a-InGaZnO$_4$ (low density, 4.75 g/cc), Ga atom (bonded to 4 O at 1.80 to 1.88 Å) (the higher in coupling of 2 such), defect-free, melt-quenched sample 4 by HSE06 on r2SCAN geometries (remark: such values missed their lab check; a learned potential made the glass) => NQCC C_Q for Ga-71 -16.8 MHz
clean RuAl(110) surface, N atom (bonded to 3 C and Al) of intact adsorbed AlH3(NMe3), adsorbed at an areal density of 1.00/nm² by r2SCAN ΔSCF on r2SCAN+rVV10 geometries (remark: not checked against measurements; partly dissociated, with a bond stretched by over 18%; the hole is probably overscreened in this small cell) => core-level N 1s binding-energy shift (relative to N bonded to 3 C and Al in gaseous AlH3(NMe3), after adding the adsorbate-free surface's work function) -0.76 eV, final-state (screening) part of the N 1s shift (relative to N bonded to 3 C and Al in gaseous AlH3(NMe3), after adding the adsorbate-free surface's work function) -1.71 eV
tetragonal (P42/nmc) HfO2 with Gd on 6.25% of the cation sites and compensating vacancies on 1.56% of the O sites, clamped to the polar phase's (111) plane at 0% biaxial strain, in its own lowest orientation, one quasi-random Hf30Gd2O63 cell by LDA (remark: not checked against measurements; the tetragonal cell is distorted, and is tetragonal only on average) => pseudocubic short-axis length 5.039 Å, intermediate edge length of the pseudocubic cell 5.050 Å, longest pseudocubic lattice parameter 5.105 Å
amorphous oxide of In and Zn in the atomic ratio 1:1, Zn atom (neighbours O at 1.93, 1.93 and 1.93 Å; nearest metal In at 2.95 Å; 1.82 Å from the defect) at an O vacancy (charge +1; the missing O was bonded to 3 In and 1 Zn; nearest metals Zn at 1.8 Å, In at 2.1 Å, In at 2.1 Å, In at 2.9 Å and In at 3.1 Å) by LAK on r2SCAN geometries (remark: a learned potential made the glass; it may ionize in a larger cell; this form is never the stable one in HSE06) => s-like net spin within the atom's PAW radius 0.032 electrons, p spin population ρ$_p$ inside the atom's PAW sphere 0.043 electrons, d-orbital spin population in the atom's PAW sphere 0.011 electrons
the second transition state in the aqueous cleavage of the Si-C bond of Si(CH2SiH3)2F-CH2SiH3 (a cluster model of SiC or SiCO) by F⁻, 3 further explicit waters, etchant at 1 mol/L, associative path; at this point: Si-C breaks and 2 H transfers by B3LYP-D4/C-PCM => interatomic distance r(Si-C) for the bond to the departing group 2.876 Å, absolute value of the imaginary frequency 291 cm-1
tetragonal polymorph of ZrO$_2$ (P42/nmc) with germanium replacing 6.25% of the host cations, in-plane lattice fixed to the polar phase's (111) plane at +3% biaxial strain, most stable orientation of this phase, one Zr$_{30}$Ge$_2$O$_{64}$ special quasirandom structure by r2SCAN+rVV10 (remark: not checked against measurements; the tetragonal cell is distorted, and is tetragonal only on average) => pseudocubic short-axis length 5.106 Å, intermediate edge length of the pseudocubic cell 5.144 Å, longest pseudocubic lattice parameter 5.273 Å
beta-silicon nitride, C–C defect pair (CN–CSi), charge +1, C1 symmetry, local vibrational mode: the 4th highest of 4, in a phonon gap by r2SCAN (remark: the structure may be metastable in r2SCAN; may lie within the host's longitudinal optical band) => fraction of the mode's kinetic energy on the defect C atom nearest to N 0.39, kinetic energy distribution (KED) fraction for the more strongly contributing of 2 N atoms located 1.54 Å from the defect C 0.09, fraction of the mode's kinetic energy on an N atom 1.54 Å from the defect's C (smaller fraction of 2 such atoms) 0.08, squared amplitude of the normalised mass-weighted eigenvector on one N atom at a distance of 1.84 Å from the defect C 0.06, squared amplitude of the normalised mass-weighted eigenvector on one N atom at a distance of 1.49 Å from the defect C 0.05, KE(C)/KE(mode) for the defect C nearest C 0.03
clean TiN(100) surface, reaction [C2H3O2]* + Hf(NMe2)4 → NMe2* + [C2H3O2]Hf(NMe2)3* (Hf(NMe2)4 = tetrakis(dimethylamido)hafnium) at a full inhibitor layer of acetic acid (bound by AcOH → C2H3O2* + ½ H2; 5.6 per nm²), less one molecule per cell,, A = 1.78 nm² per cell by r2SCAN+rVV10 => Bader partial charge on the reacting Ti atom in the transition-state structure 2.00 e, Bader partial charge on the reacting O atom in the transition-state structure -1.30 e, Bader partial charge on the reacting Hf atom in the transition-state structure 2.50 e, Bader partial charge on the reacting N atom in the transition-state structure -1.20 e
amorphous oxide of Ga and Zn in the atomic ratio 5:1, Ga atom (bonded to 5 O; 3.57 Å from the defect) at an O vacancy holding one H (charge -1; as H on metal; the missing O was bonded to 3 Ga; nearest metals Ga at 1.5 Å, Ga at 1.7 Å, Ga at 1.9 Å, Ga at 3.3 Å and Ga at 3.5 Å) by HSE06 on r2SCAN geometries (remark: such values missed their lab check; a learned potential made the glass; metals trap two of the electrons, and in HSE06 such forms are almost never as stable as charge +1) => NQCC C_Q for Ga-71 -23.1 MHz
initially bare amorphous Al2O3, after replacing 2.7 O per nm² by 2 F each, reaction O(surface) + 2 HF(g) → 2 F(surface) + H2O(g), 1.11 nm² cell by r2SCAN+rVV10 (remark: not checked against measurements; a rebuilt layer, which a real surface needn't reach; one patch of a glass that a learned potential made; the slab may be too thin) => mean reaction energy between zero coverage and this coverage -2.56 eV, mean ΔE$_{rxn}$ from 0.9 nm⁻² up to this coverage -2.21 eV
the aqueous cleavage of the B-O bond of B(OH)2-OSi(OH)3 (a cluster model of borosilicate glass) by two HF, 3 further explicit waters, etchant at 1 mol/L, its parts already together, associative path by ωB97M-V/SMD//B3LYP-D4 (remark: this method missed its lab check) => free energy of the pre-reaction complex with respect to the isolated reactants at 25 °C 23.0 kJ mol⁻¹, Gibbs energy of activation for TS1 measured from the separated reactants (B-F formation and H transfer, 25 °C) 47.6 kJ mol⁻¹, relative free energy ΔG of the adduct IM1 at 25 °C (separated reactants taken as zero) 13.8 kJ mol⁻¹, ΔG‡(TS2, H transfer) measured from the separated reactants at 25 °C 24.9 kJ mol⁻¹, Gibbs free energy of the second intermediate (adduct) relative to the separated reactants at 25 °C 10.4 kJ mol⁻¹, ΔG of TS3 vs. separated reactants (B-O bond breaking, 3 H transfers, 25 °C) 38.4 kJ mol⁻¹
SiCl_ads on nickel (111) by rev-vdW-DF2 => adsorbate net charge from Bader charge analysis 0.50 e, adsorption-induced work function change at a coverage of one adsorbate per 0.85 nm² -0.06 eV, highest-frequency harmonic mode of the adsorbate 603 cm-1
the reaction Si(CH3)(N(C(CH3)(NCH3))(CH3))* → SiN(C(CH3)(NCH3))(CH3)* + CH3* on Ru(0001) by rev-vdW-DF2 => d(Si–C) at the transition state for the bond being cleaved 2.42 Å, magnitude of the imaginary frequency at the transition state in the rigid-slab approximation 159 cm-1, Bader charge on the adsorbate in the transition state (net) 0.17 e, zero-point energy contribution to the forward activation barrier -0.03 eV
first transition state in the aqueous cleavage of the Si-O bond of Si(OH)2-O in the ring Si(OH)2O(SiH2O)2 (a cluster model of strained SiO2) by OH⁻, 3 further explicit waters, etchant at 1 mol/L, associative path; at this point: Si-O forms and 2 H transfers by B3LYP-D4/C-PCM => interatomic distance r(Si-O) for the bond to the departing group 1.665 Å, absolute value of the imaginary frequency 255 cm-1, incipient Si–O bond length 2.124 Å, angle of the bond being formed to the leaving-group bond 83 deg
Ir(111), with a quarter layer of O in fcc hollows (2×2), surface O atom (bonded to Ir, and to C and Al of the adsorbate; 0.9 Å above the adsorbate-free surface's top heavy atom) beside reacted AlMe2(OiPr) (split into C4H10AlO (on Ir and O) and CH3 (on O)), coverage 0.98 per nm² by r2SCAN ΔSCF on r2SCAN+rVV10 geometries (remark: its lab check passed, but had no case like this; other products may be lower) => oxygen 1s electron binding energy below the Fermi level after calibration against a single experimental peak 531.10 eV
Si substituting for Al at the Σ5 (310)[001] symmetric tilt grain boundary in L12 Al3Sc, one solute atom per 1.06 nm² by r2SCAN (remark: not checked against measurements) => Rice-Wang change in work of separation per solute atom, solute at its most stable site on either fracture surface (negative if embrittling) -0.27 eV, change in the Griffith work of interfacial separation due to the solute (most stable site on either fracture surface) -0.04 J/m², segregation energy at the free surface for the solute in its preferred site on either fracture surface, zero at a substitutional site in bulk Al$_3$Sc (negative = segregates) -0.82 eV